Computed values

crystal & symmetry & system & theory & remark & result \\
\hline
cubic Sc4C3 & I-43d & (332) surface plane & r2SCAN+rVV10 & may be polar & surface energy per unit area 2.31 J/m² \\
Ag2InGaSe4 & I-4 & - & r2SCAN+rVV10 & - & E_form -0.50 eV atom⁻¹ \\
tetragonal Ta3B & P4/mbm & - & r2SCAN meta-GGA & - & E_form -0.37 eV atom⁻¹ \\
monoclinic Ag2ZnCoS3 & C2 & - & r2SCAN+rVV10 & - & computed Eg (direct) 1.30 eV \\
B1 chromium monocarbide & - & non-spin-polarized & r2SCAN meta-GGA & - & E_form 0.28 eV atom⁻¹ \\
KGa2SbSe2 & P-4m2 & (113) surface & r2SCAN+rVV10 & - & surface energy per unit area 0.43 J/m² \\
triclinic C16TeS2 & P1 & - & r2SCAN+rVV10 & - & magnetic moment 0.00 μB/atom \\
triclinic BaCoInO4 & P-1 & - & r2SCAN+U & - & maximum local magnetic moment 2.87 Bohr magnetons; saturation magnetic polarisation Js 0.00 T; FM stabilisation energy against the most favourable competing order -160 meV per magnetic atom \\
monoclinic SbI2Cl & P21 & - & HSE06 hybrid DFT & - & computed Eg (direct) 2.74 eV \\
orthorhombic Ag2MgGeS4 & Pmn21 & - & r2SCAN meta-GGA & - & magnetic moment 0.00 μB/atom \\
tetragonal LiBC2O6 & I-42d & - & r2SCAN meta-GGA & - & E_form -1.69 eV atom⁻¹ \\
tetragonal Fe5Ga3 & I4/mmm & - & r2SCAN meta-GGA & - & compression modulus 144 GPa \\